Simulation summary

With HISS+SOC, we obtain for MgHgSnPbP4 (I-4, No. 82) a computed bandgap of 1.20 eV. Calculations on HfTiNbPd (P4mm, No. 99) with SOGGA11 yield a computed bandgap of 0.00 eV. With DFT (r2SCAN), we obtain for Lu2Al2GaN5 (R-3m, No. 166) a computed bandgap of 1.47 eV. With hybrid DFT (HSE06), we obtain for Co3Cd2B2 (Cmmm, No. 65) a computed bandgap of 0.00 eV.